Simulation summary

When the gas-phase dissociative electron attachment e⁻ + MoO2Cl(OH) → MoO2Cl⁻ + OH is calculated with ωB97M-V//ωB97X-D3(BJ) (remark: not checked against measurements; a ground state's spin is unsure), the thermodynamic energy threshold E_thr at 0 K is 1.93 eV.
We ran r2SCAN-D4//ωB97X-D3(BJ) on dissociative electron attachment to gas-phase MnCl(CO)4 yielding Cl⁻ and Mn(CO)4 (remark: not checked against measurements; a ground state's spin is unsure) and found that its thermodynamic energy threshold E_thr at 0 K is 0.23 eV.
When the gas-phase ion-pair formation e⁻ + GeMe3(CH2tBu) → GeMe3⁻ + CH2tBu⁺ (rearranged) + e⁻ is calculated with PBE0-D3(BJ)//ωB97X-D3(BJ) (remark: not checked against measurements), the thermodynamic energy threshold E_thr at 0 K is 8.50 eV.
We ran r2SCAN-D4//ωB97X-D3(BJ) on the gas-phase dissociative ionization e⁻ + ZrF(NMe2) → Zr(NMe2) + F⁺ + 2 e⁻ (remark: not checked against measurements; a ground state's spin is unsure) and found that its thermodynamic energy threshold E_thr at 0 K is 24.45 eV.
We ran B2GP-PLYP-D3(BJ)//ωB97X-D3(BJ) on the gas-phase dissociative ionization e⁻ + Ru(C4H6)(CO)2 → Ru(CO)2⁺ + 1,3-C4H6 + 2 e⁻ (ligand: butadiene) (remark: not checked against measurements) and found that its thermodynamic energy threshold E_thr at 0 K is 10.61 eV.
When the gas-phase dissociative electron attachment e⁻ + InCl3(thf) → InCl2(thf)⁻ + Cl (thf: tetrahydrofuran) is calculated with B2GP-PLYP-D3(BJ)//ωB97X-D3(BJ) (remark: not checked against measurements), the thermodynamic energy threshold E_thr at 0 K is 1.10 eV.
When the gas-phase dissociative ionization e⁻ + Au(C2H4) → Au + C2H4⁺ + 2 e⁻ is calculated with ωB97M-V//ωB97X-D3(BJ) (remark: not checked against measurements), the thermodynamic energy threshold E_thr at 0 K is 10.69 eV.
We ran ωB97M-V//ωB97X-D3(BJ) on the gas-phase dissociative ionization e⁻ + MoCp(OH) → Mo(OH) + Cp⁺ + 2 e⁻ (remark: not checked against measurements) and found that its thermodynamic energy threshold E_thr at 0 K is 12.42 eV.
When the gas-phase ion-pair formation e⁻ + TeCl(SMe) → Te(SMe)⁺ + Cl⁻ + e⁻ is calculated with ωB97M-V//ωB97X-D3(BJ) (remark: not checked against measurements; a ground state's spin is unsure), the thermodynamic energy threshold E_thr at 0 K is 7.23 eV.
We ran ωB97M-V//ωB97X-D3(BJ) on the gas-phase dissociative electron attachment e⁻ + Ti(NEtMe)2 → Ti(NEtMe)⁻ + NEtMe (remark: not checked against measurements) and found that its thermodynamic energy threshold E_thr at 0 K is 2.73 eV.
When the gas-phase electron-impact dissociative ionization e + InCl2(OSiH3) → InCl2⁺ + SiH3O + 2e is calculated with CCSD(T)//ωB97X-D3(BJ) (remark: not checked against measurements), the thermodynamic energy threshold E_thr at 0 K is 11.93 eV.
When the gas-phase dissociative ionization e⁻ + SnO → Sn + O⁺ + 2 e⁻ is calculated with PBE0-D3(BJ)//ωB97X-D3(BJ) (remark: not checked against measurements; an atom's spin-orbit lowering may be too small), the thermodynamic energy threshold E_thr at 0 K is 18.97 eV.
We ran B2GP-PLYP-D3(BJ)//ωB97X-D3(BJ) on the gas-phase dissociative electron attachment e⁻ + SnOF → SnO + F⁻ (remark: not checked against measurements) and found that its thermodynamic energy threshold E_thr at 0 K is -0.61 eV.
When the gas-phase dissociative electron attachment e⁻ + AlH2(nBu) → AlH2 + nBu⁻ is calculated with B2GP-PLYP-D3(BJ)//ωB97X-D3(BJ) (remark: not checked against measurements), the thermodynamic energy threshold E_thr at 0 K is 3.36 eV.
We ran ωB97M-V//ωB97X-D3(BJ) on the gas-phase dissociative ionization e⁻ + GeH2(NMe2) → GeH2⁺ (as loosely held pieces) + NMe2 + 2 e⁻ (remark: not checked against measurements) and found that its thermodynamic energy threshold E_thr at 0 K is 10.74 eV.
When the gas-phase dissociative electron attachment e⁻ + BEt → B + C2H5⁻ is calculated with ωB97M-V//ωB97X-D3(BJ) (remark: not checked against measurements), the thermodynamic energy threshold E_thr at 0 K is 4.08 eV.
We ran B2GP-PLYP-D3(BJ)//ωB97X-D3(BJ) on O atom elimination from RuOCl upon gas-phase electron capture to leave the RuCl⁻ anion (remark: not checked against measurements; a ground state's spin is unsure) and found that its thermodynamic energy threshold E_thr at 0 K is 3.47 eV.
We ran PBE0-D3(BJ)//ωB97X-D3(BJ) on the gas-phase ion-pair formation e⁻ + SiH3(dmp) → SiH3⁻ + dmp⁺ (rearranged) + e⁻ (dmp: 3-dimethylaminopropyl) (remark: not checked against measurements) and found that its thermodynamic energy threshold E_thr at 0 K is 7.24 eV.
When the gas-phase ion-pair formation e⁻ + nBuNH2 → nPr⁻ + CH2NH2⁺ + e⁻ (parent molecule: butylamine) is calculated with ωB97M-V//ωB97X-D3(BJ) (remark: not checked against measurements), the thermodynamic energy threshold E_thr at 0 K is 9.72 eV.
When the gas-phase ion-pair formation e⁻ + Te(SiH3)Cl → TeCl⁻ + SiH3⁺ + e⁻ is calculated with PBE0-D3(BJ)//ωB97X-D3(BJ) (remark: not checked against measurements), the thermodynamic energy threshold E_thr at 0 K is 8.46 eV.
When SCl⁺ formation from an isolated S2Cl2 molecule (e⁻ + S2Cl2 → SCl + SCl⁺ + 2e⁻) (parent molecule: disulfur dichloride) is calculated with ωB97M-V//ωB97X-D3(BJ) (remark: not checked against measurements), the thermodynamic energy threshold E_thr at 0 K is 12.21 eV.
When the gas-phase dissociative electron attachment e⁻ + GaCpCl2 → GaCpCl⁻ (rearranged) + Cl is calculated with r2SCAN-D4//ωB97X-D3(BJ) (remark: not checked against measurements), the thermodynamic energy threshold E_thr at 0 K is 1.41 eV.
We ran ωB97M-V//ωB97X-D3(BJ) on the electron-induced heterolytic cleavage IrFCl2 → IrCl2⁺ + F⁻ in the gas phase (remark: not checked against measurements) and found that its thermodynamic energy threshold E_thr at 0 K is 9.87 eV.
When the gas-phase ion-pair formation e⁻ + TaCl3(OEt) → TaCl2(OEt)⁺ + Cl⁻ + e⁻ is calculated with ωB97M-V//ωB97X-D3(BJ) (remark: not checked against measurements), the thermodynamic energy threshold E_thr at 0 K is 7.53 eV.
We ran CCSD(T)//ωB97X-D3(BJ) on the gas-phase dissociative electron attachment e⁻ + P(tBu) → P⁻ + tBu (remark: not checked against measurements) and found that its thermodynamic energy threshold E_thr at 0 K is 1.69 eV.
When the gas-phase dissociative ionization e⁻ + SnH3(tBu) → SnH3⁺ + tBu + 2 e⁻ is calculated with PBE0-D3(BJ)//ωB97X-D3(BJ) (remark: not checked against measurements), the thermodynamic energy threshold E_thr at 0 K is 9.97 eV.
When the gas-phase dissociative electron attachment e⁻ + Ta(NtBu)F → TaF + NtBu⁻ is calculated with PBE0-D3(BJ)//ωB97X-D3(BJ) (remark: not checked against measurements), the thermodynamic energy threshold E_thr at 0 K is 5.72 eV.
When the gas-phase ion-pair formation e⁻ + VCl3(NHMe) → VCl2(NHMe)⁺ + Cl⁻ + e⁻ is calculated with B2GP-PLYP-D3(BJ)//ωB97X-D3(BJ) (remark: not checked against measurements; the double hybrid and the other functionals disagree; spin-contaminated), the thermodynamic energy threshold E_thr at 0 K is 7.37 eV.
When the gas-phase ion-pair formation e⁻ + GeF4(NHMe2) → GeF4⁻ + HNMe2⁺ + e⁻ is calculated with B2GP-PLYP-D3(BJ)//ωB97X-D3(BJ) (remark: not checked against measurements), the thermodynamic energy threshold E_thr at 0 K is 7.79 eV.
When the gas-phase electron-impact dissociative ionization Ni(CO)2(PF3) + e⁻ → PF3⁺ + Ni(CO)2 + 2e⁻ is calculated with B2GP-PLYP-D3(BJ)//ωB97X-D3(BJ) (remark: not checked against measurements), the thermodynamic energy threshold E_thr at 0 K is 12.80 eV.
When the gas-phase DI channel e⁻ + SnCl(NH2) → 2e⁻ + Sn(NH2)⁺ + Cl is calculated with PBE0-D3(BJ)//ωB97X-D3(BJ) (remark: not checked against measurements), the thermodynamic energy threshold E_thr at 0 K is 10.72 eV.
We ran ωB97M-V//ωB97X-D3(BJ) on the gas-phase dissociative electron attachment e⁻ + GeMe2(NH2) → GeMe(NH2) + CH3⁻ (remark: not checked against measurements) and found that its thermodynamic energy threshold E_thr at 0 K is 1.38 eV.